Calculated properties

r2SCAN predicts that Pd4MnTi [C2/m] has a minimum Ti–Pd interatomic distance of 2.67 Å and a minimum Mn–Pd interatomic distance of 2.68 Å.

r2SCAN predicts that EuBaH2Br2 [P4mm] has a minimum Eu–H interatomic distance of 2.54 Å, a minimum Ba–H interatomic distance of 2.64 Å, a minimum H–Br interatomic distance of 3.22 Å and a minimum Eu–Br interatomic distance of 3.26 Å.

r2SCAN gives Ca3Si5 [Fdd2] a shortest Si–Si bond length of 2.34 Å and a minimum Ca–Si interatomic distance of 3.09 Å.

r2SCAN+rVV10 gives K2SiO2(OH)2·5H2O [P2_1] a minimum H–O interatomic distance of 0.97 Å, a minimum Si–O interatomic distance of 1.61 Å and a minimum K–O interatomic distance of 2.63 Å.

r2SCAN gives Ni4Co3Fe2 [C2/m] a minimum Co–Ni interatomic distance of 2.43 Å and a minimum Fe–Co interatomic distance of 2.44 Å.

r2SCAN+rVV10 gives VTeSe [P-1] a minimum V–Se interatomic distance of 2.42 Å and a minimum V–Te interatomic distance of 2.67 Å.

r2SCAN predicts that FeNi3Te4 [P-43m] has a minimum Ni–Te interatomic distance of 2.49 Å and a minimum Fe–Te interatomic distance of 2.55 Å.

r2SCAN predicts that TaYC2 [Pnma] has a minimum Ta–C interatomic distance of 2.13 Å and a minimum Y–C interatomic distance of 2.50 Å.

r2SCAN predicts that RhPuH3 [Pm-3m] has a minimum Rh–H interatomic distance of 1.86 Å and a minimum Pu–H interatomic distance of 2.63 Å.

r2SCAN gives AlPd2Zr2 [C2/c] a minimum Pd–Al interatomic distance of 2.56 Å and a minimum Zr–Pd interatomic distance of 2.81 Å.

r2SCAN predicts that PuCeBa2O6 [P2_1/c] has a minimum Pu–O interatomic distance of 2.22 Å, a minimum Ce–O interatomic distance of 2.25 Å and a minimum Ba–O interatomic distance of 2.70 Å.

r2SCAN gives MnCuAu4 [P4/mmm] a minimum Cu–Au interatomic distance of 2.71 Å and a minimum Mn–Au interatomic distance of 2.75 Å.